compound, system, method, remark, log10 of the rate coefficient for molecular desorption in s⁻¹ at 150 °C
amorphous Ta2O5 with 4.7 OH/nm², "tricarbonyl(trimethylenemethane)ruthenium adsorbed on a full inhibitor layer of butylphosphonic acid (bound by BuPO3H2 + OH* → PC4H10O3* + H2O; 4.7 per nm²), less one molecule per cell,, lateral cell area: 1.27 nm²", transition-state theory on rev-vdW-DF2//r2SCAN+rVV10, not checked against measurements; one patch of a glass that a learned potential made; the reference layer relaxed to a lower form; the slab has a lower form; with estimated vibrations, 12.0